{"formula": "monoclinic HfO2", "sg": "P21/c", "case": "Si on Hf's site next to interstitial Cu, charge +2, spin 1/2, about C1 symmetry, nucleus: Hf with 7 O at 2.08 to 2.21 Å and 1 Cu at 2.74 Å, 2.74 Å from the atom with the most spin", "xc": "PBEsol on HSE06 geometries", "net spin on the atom (in its Voronoi cell) [electrons]": -0.004}